formula	symmetry	theory	remark	B/G	longitudinal wave velocity [km s⁻¹]	transverse sound velocity [km s⁻¹]	mean sound velocity v_m [km s⁻¹]	Debye temperature [K]	κ_ph,min [W/(m·K)]
BaAgScS3	P21/m	DFT-r2SCAN	-	1.95	4.49	2.48	2.76	288	0.64
intermetallic Rh5Sn7	I4mm	DFT-r2SCAN	metallic, and in good metals electrons carry most of the heat	2.18	4.75	2.53	2.83	312	0.75
Tl2GeSe3	P-1	r²SCAN+rVV10	-	2.61	2.20	1.11	1.24	120	0.26
Mg2Pd3Pt3	Pmmm	DFT-r2SCAN	metallic, and in good metals electrons carry most of the heat	3.11	4.35	2.06	2.32	279	0.77
magnesium indium tin selenide MgIn4SnSe8	R3m	r²SCAN+rVV10	metallic, and in good metals electrons carry most of the heat	4.28	3.66	1.54	1.75	174	0.42
Ni4Y2Ge3P	P4mm	DFT-r2SCAN	metallic, and in good metals electrons carry most of the heat	2.08	5.56	3.01	3.36	402	1.0
intermetallic Ca4PdAu	P4/mmm	DFT-r2SCAN	metallic, and in good metals electrons carry most of the heat	2.89	3.55	1.73	1.94	186	0.40
magnesium iridium germanide Mg2Ir3Ge2	R-3m	DFT-r2SCAN	metallic, and in good metals electrons carry most of the heat	2.59	4.49	2.27	2.54	301	0.80